Simulation summary

According to transition-state theory on rev-vdW-DF2//r²SCAN+rVV10, the reaction Ru(chd)(CO)3 → Ru(chd)(CO)2* + CO* (Ru(chd)(CO)3 = tricarbonyl(1,3-cyclohexadiene)ruthenium) at a full inhibitor layer of butanethiol (bound by BuSH → C4H9S* + ½ H2; 5.6 per nm²), less one molecule per cell, on clean TiN (100) facet (1.78 nm² surface unit cell, gas-phase pressure of 10 Pa) (remark: not checked against measurements; an upper limit; from a constrained structure, not a true saddle; the inhibitors move aside, over an unknown barrier; the reference layer relaxed to a lower form; the true top may be higher; with estimated vibrations) has an Arrhenius activation energy of the reaction from the adsorbed state at 250 °C of 2.65 eV, a log10(k/s⁻¹) from the adsorbed state at 250 °C of -14.2 and a log10 of the reaction probability at 250 °C of -29.1.
At the transition-state theory on optB88-vdW//r²SCAN+rVV10 level, the reaction Ru(EtCp)(dmpd) → C14H19Ru* + H* (by C-H scission; Ru(EtCp)(dmpd) = (2,4-dimethylpentadienyl)(ethylcyclopentadienyl)ruthenium) at a full inhibitor layer of acetylacetone (enol) (bound by Hacac → C5H7O2* + ½ H2; 2.5 per nm²) on Ru (0001), bare (1.57 nm² surface unit cell, gas-phase pressure of 10 Pa) (remark: not checked against measurements; the inhibitors move aside, over an unknown barrier; with estimated vibrations) shows an Arrhenius activation energy of the reaction from the adsorbed state at 250 °C of 1.46 eV, a log10(k/s⁻¹) from the adsorbed state at 250 °C of -0.1, a log kb (base 10, backward reaction, s⁻¹) at 250 °C of 9.3 and a log10 of the reaction probability at 250 °C of -8.8.
At the transition-state theory on optB88-vdW//r²SCAN+rVV10 level, the reaction O-H* + RuO4 → O-RuO3(OH)* on model Ru native oxide: disordered RuO2 overlayer on Ru(0001), 3.8 OH per nm² (1.57 nm² surface unit cell, gas-phase pressure of 10 Pa) (remark: r2SCAN+rVV10 missed its lab check on sticking probabilities; a structure isn't fully relaxed; includes a rearrangement of the surface; its electronic state is in doubt; one patch of a glass that a learned potential made) shows an Arrhenius activation energy of the reaction from the adsorbed state at 250 °C of 0.61 eV, a log10(k/s⁻¹) from the adsorbed state at 250 °C of 7.2 and a log10 of the gross forward rate per site in s⁻¹ at 250 °C, not corrected for the reverse reaction of 4.3.
According to transition-state theory on HSE06-D3(BJ)//r²SCAN+rVV10, the reaction O-H* + BuCN → O-(BuCN·H)* (BuCN = pentanenitrile) on a-Al2O3 (7.2 OH/nm²) (1.11 nm² surface unit cell, gas-phase pressure of 10 Pa) (remark: r2SCAN+rVV10 missed its lab check on sticking probabilities; a higher saddle may lie on the way; one patch of a glass that a learned potential made; the slab has a lower form) has an Arrhenius activation energy of the reaction from the adsorbed state at 250 °C of 1.32 eV, a log10(k/s⁻¹) from the adsorbed state at 250 °C of -1.1, a log kb (base 10, backward reaction, s⁻¹) at 250 °C of 3.6 and a log10 of the gross forward rate per site in s⁻¹ at 250 °C, not corrected for the reverse reaction of -4.2.
At the transition-state theory on rev-vdW-DF2//r²SCAN+rVV10 level, the reaction [C5H13O2Si]* + Hf(MeCp)2Me(OMe) → Me* + [C5H13O2Si]Hf(MeCp)2(OMe)* (Hf(MeCp)2Me(OMe) = methoxo(methyl)bis(methylcyclopentadienyl)hafnium) at a full inhibitor layer of trimethoxy(propyl)silane (bound by Si(nPr)(OMe)3 + H* → SiC5H13O2* + CH4O; 2.5 per nm²) on a-HfO2 (6.7 OH/nm²) (1.19 nm² surface unit cell, gas-phase pressure of 10 Pa) (remark: not checked against measurements; from a constrained structure, not a true saddle; one patch of a glass that a learned potential made; with estimated vibrations) shows an Arrhenius activation energy of the reaction from the adsorbed state at 250 °C of 3.47 eV, a log10(k/s⁻¹) from the adsorbed state at 250 °C of -22.6 and a log10 of the reaction probability at 250 °C of -35.5.
At the transition-state theory on ωB97M-V//r²SCAN+rVV10 level, the reaction N-H* + SiMe2(nBu)(NMe2) → N-SiMe2(nBu)* + HNMe2 (SiMe2(nBu)(NMe2) = butyl(dimethylamino)dimethylsilane) on amorphous Si3N4 with 4.3 NH2 and 4.3 NH per nm² (2.33 nm² cell, gas at 10 Pa) (remark: r2SCAN+rVV10 missed its lab check on sticking probabilities; its edge-sharing tetrahedra may be unusually reactive; one patch of a glass that a learned potential made; the slab has a lower form) shows an Arrhenius activation energy of the reaction from the adsorbed state at 250 °C of 1.43 eV, a log10(k/s⁻¹) from the adsorbed state at 250 °C of -2.5, a log kb (base 10, backward reaction, s⁻¹) at 250 °C of -3.8 and a log10 of the reaction probability at 250 °C of -13.5.
At the transition-state theory on optB88-vdW//r²SCAN+rVV10 level, the reaction O-H* + Hf(NMe2)4 → O-Hf(NMe2)3* + HNMe2 (Hf(NMe2)4 = tetrakis(dimethylamido)hafnium) at a full inhibitor layer of acetylacetone (enol) (bound by Hacac + OH* → C5H7O2* + H2O; 3.1 per nm²) on a-Ta2O5 (4.7 OH/nm²) (1.27 nm² surface unit cell, gas-phase pressure of 10 Pa) (remark: not checked against measurements; from a constrained structure, not a true saddle; one patch of a glass that a learned potential made; the slab has a lower form; with estimated vibrations) shows an Arrhenius activation energy of the reaction from the adsorbed state at 250 °C of 0.64 eV, a log10(k/s⁻¹) from the adsorbed state at 250 °C of 2.3, a log kb (base 10, backward reaction, s⁻¹) at 250 °C of 5.0 and a log10 of the reaction probability at 250 °C of -7.1.
At the transition-state theory on rev-vdW-DF2//r²SCAN+rVV10 level, the reaction O-H* + TiBr4 → O-TiBr3* + HBr on a-SiO2 (4.1 OH/nm²) (1.45 nm² surface unit cell, gas-phase pressure of 10 Pa) (remark: this method missed its lab check on sticking probabilities; a higher saddle may lie on the way; a lower path may exist; one patch of a glass that a learned potential made; the adsorbed and transition states count from slightly different forms of the surface; the slab has a lower form) shows an Arrhenius activation energy of the reaction from the adsorbed state at 250 °C of 0.39 eV and a log10(k/s⁻¹) from the adsorbed state at 250 °C of 8.7.
At the transition-state theory on r²SCAN+rVV10 level, the reaction GeCl4 → GeCl3* + Cl* on p(2×2) asymmetric-dimer structure of clean Si0.5Ge0.5(100) (1.22 nm² surface unit cell, gas-phase pressure of 10 Pa) (remark: this method missed its lab check on sticking probabilities; a lower path may exist; one random arrangement of the alloy) shows an Arrhenius activation energy of the reaction from the adsorbed state at 250 °C of 0.16 eV, a log10 of the pre-exponential factor for the reaction from the adsorbed state in s⁻¹ at 250 °C of 12.3, a log10(k/s⁻¹) from the adsorbed state at 250 °C of 10.8, a log kb (base 10, backward reaction, s⁻¹) at 250 °C of -14.3 and a log10 of the reaction probability at 250 °C of -1.5.
According to transition-state theory on r²SCAN+rVV10, the reaction Mo(NMe2)4 → Mo(NMe2)3* + NMe2* (Mo(NMe2)4 = tetrakis(dimethylamido)molybdenum) on Mo (110), bare (1.12 nm² surface unit cell, gas-phase pressure of 10 Pa) (remark: this method missed its lab check on sticking probabilities; a higher saddle may lie on the way; other bonds change too; the adsorbed molecule has a nearly broken bond) has an Arrhenius activation energy of the reaction from the adsorbed state at 250 °C of 0.05 eV, a log10 of the pre-exponential factor for the reaction from the adsorbed state in s⁻¹ at 250 °C of 13.0 and a log10(k/s⁻¹) from the adsorbed state at 250 °C of 12.5.
According to transition-state theory on rev-vdW-DF2//r²SCAN+rVV10, the reaction Mo(PhEt)2 → C16H19Mo* + H* (by C-H scission; Mo(PhEt)2 = bis(ethylbenzene)molybdenum) at a full inhibitor layer of acetylacetone (enol) (bound by Hacac → C5H7O2* + ½ H2; 2.7 per nm²) on bare W(110) (1.48 nm² cell, gas at 10 Pa) (remark: not checked against measurements; an unconfirmed saddle; with estimated vibrations) has an Arrhenius activation energy of the reaction from the adsorbed state at 250 °C of 1.50 eV, a log10(k/s⁻¹) from the adsorbed state at 250 °C of -2.8, a log kb (base 10, backward reaction, s⁻¹) at 250 °C of 10.0 and a log10 of the reaction probability at 250 °C of -16.1.
According to transition-state theory on optB88-vdW//r²SCAN+rVV10, the reaction Ru(EtCp)2 → C14H17Ru* + H* (by C-H scission; Ru(EtCp)2 = bis(ethylcyclopentadienyl)ruthenium) at a full inhibitor layer of HCOOH (bound by HCOOH → CHO2* + ½ H2; 6.7 per nm²) on Cu (111), bare (1.48 nm² surface unit cell, gas-phase pressure of 10 Pa) (remark: not checked against measurements; an unconfirmed saddle; the inhibitors move aside, over an unknown barrier; with estimated vibrations) has an Arrhenius activation energy of the reaction from the adsorbed state at 250 °C of 2.61 eV, a log10(k/s⁻¹) from the adsorbed state at 250 °C of -11.3, a log kb (base 10, backward reaction, s⁻¹) at 250 °C of 5.3 and a log10 of the reaction probability at 250 °C of -19.6.
At the transition-state theory on optB88-vdW//r²SCAN+rVV10 level, the reaction SiH3Me → SiH2Me* + H* (SiH3Me = methylsilane) on bare Ge(100), with buckled dimers (p(2×2)) (1.28 nm² cell, gas at 10 Pa) (remark: r2SCAN+rVV10 missed its lab check on sticking probabilities; a lower path may exist) shows an Arrhenius activation energy of the reaction from the adsorbed state at 250 °C of 0.75 eV, a log10(k/s⁻¹) from the adsorbed state at 250 °C of 5.1, a log kb (base 10, backward reaction, s⁻¹) at 250 °C of -2.3 and a log10 of the gross forward rate per site in s⁻¹ at 250 °C, not corrected for the reverse reaction of -2.0.